Computed values

Q: What does r2SCAN meta-GGA give for the cubic MnGa₄ (110) surface [Im3̄m]?
A: The work function is 3.90 eV.

Task: estimate the DFT (PBE) result for the (101) surface of D022 HfAl3 [I4/mmm].
Answer: work function 4.30 eV

Q: What does DFT (PBE) give for the (10-10) surface of nickeline (NiAs) [P63/mmc] (no spin)?
A: The work function is 4.78 eV.

Task: estimate the r2SCAN meta-GGA result for the orthorhombic TiRhAs (112) surface [Pnma].
Answer: work function 4.45 eV

Q: What does r2SCAN meta-GGA give for the (311) surface of ScHfOs2 [Fm-3m]?
A: The work function is 3.53 eV.

Q: What does DFT (PBE) give for the tetragonal LaAl₂Ge₂ (001) surface [I4/mmm]?
A: The work function is 2.56 eV.

Q: What does DFT (PBE) give for the cubic LaPd (211) surface [Pm3̄m]?
A: The work function is 2.81 eV.

Task: estimate the DFT (PBE) result for the NiAs-type RhBi (101̄0) surface.
Answer: work function 4.26 eV

Task: estimate the r2SCAN meta-GGA result for the orthorhombic Ba₂NiP (100) surface [Cmcm] (no spin).
Answer: work function 2.86 eV

Q: What does r2SCAN meta-GGA give for the tetragonal SrRhGe₃ (100) surface [I4mm]?
A: The work function is 3.79 eV.

Task: estimate the r2SCAN meta-GGA result for the orthorhombic Zr₃Be₄ (010) surface [Immm].
Answer: work function 3.18 eV

Task: estimate the r2SCAN meta-GGA result for the (110) surface of B2 HfPt [Pm-3m].
Answer: work function 3.92 eV

Task: estimate the r2SCAN meta-GGA result for the rhombohedral Ba₂Hf₅Be₁₂ (0001) surface [R3̄m].
Answer: work function 2.59 eV

Task: estimate the r2SCAN+rVV10 result for the (210) surface of LiCa [Pm-3m].
Answer: work function 2.93 eV

Task: estimate the DFT (PBE) result for the rock-salt scandium monophosphide (100) surface.
Answer: work function 4.42 eV

Task: estimate the r2SCAN meta-GGA result for the cubic Pt₃Al (311) surface [Fm3̄m].
Answer: work function 5.28 eV

Q: What does r2SCAN meta-GGA give for the (10-12) surface of AcPtP [P63/mmc]?
A: The work function is 3.06 eV.

Task: estimate the r2SCAN+rVV10 result for the tetragonal La₄Sn (121) surface [I4/m].
Answer: work function 3.22 eV

Task: estimate the DFT (PBE) result for the (100) surface of RePt [Pmma].
Answer: work function 5.37 eV

Q: What does r2SCAN+rVV10 give for the (010) surface of BaPt [Cmcm]?
A: The work function is 2.14 eV.

Task: estimate the DFT (PBE) result for the (111) surface of LiLa3 [Pm-3m].
Answer: work function 3.05 eV

Task: estimate the r2SCAN+rVV10 result for the (10-11) surface of Y3Rh2 [R-3].
Answer: work function 3.13 eV

Q: What does DFT (PBE) give for the tetragonal Hf₂GaSb₃ (111) surface [P4̄m2]?
A: The work function is 4.36 eV.

Task: estimate the r2SCAN meta-GGA result for the (211) surface of Ac2NiCu [Fm-3m] (no spin).
Answer: work function 2.65 eV